With DD-r2SCANH, we obtain for substitutional Be on the O site (Be_O) in tetragonal BaO₂ in I4/mmm (1 in 32) (remark: doubtful) a theoretical largest energy gap near the Fermi level of 3.049 eV.
Calculations on Cs₂SrPb₂Se₄(010) in C2/m (8.6 Å film) with DFT (r2SCAN) yield a specific surface energy of 0.4 J/m².
With DFT (r2SCAN), we obtain for Mn2SiGe in P21 (remark: doubtful) a mixing energy relative to MnSi and MnGe in the P213 structure of 28.06 meV/atom.
With MACE-MPA-0 (machine-learned potential), we obtain for a neutral Cu vacancy in Pd3CuO6 in R3 (40-atom cell, from the pure elements) an E_form of 1.6 eV.
Calculations on a neutral Ti monovacancy (V_Ti) (site 4 of 5) in Zr₂Ti₆Si₇Ge in Cm (32-atom cell) with DFT (r2SCAN) yield a DOS near EF (about ±0.4 eV) of 0.426 states/eV per atom.
Calculations on a neutral Zn monovacancy (V_Zn) in Zr₂Pd₄ZnAl in P3̄m1 (72-atom cell, from the pure elements) with DFT (r2SCAN) yield an E_form of 1.5 eV.
Calculations on substitutional Li on the Mg site (Li_Mg) (site 5 of 5) in Mg₁₅Co in P6̄m2 (1 in 45) with DFT (r2SCAN) yield a DOS near EF (about ±0.4 eV) of 0.346 states/eV per atom, a spin polarization around the Fermi energy of -7.86 % and a largest atomic spin magnetic moment of 1.982 μ_B.
With DFT (r2SCAN), we obtain for substitutional Ge on the O site (Ge_O) (site 2 of 3) in theta-Al₂O₃ (1 in 36) a substitutional energy of 12.6 eV.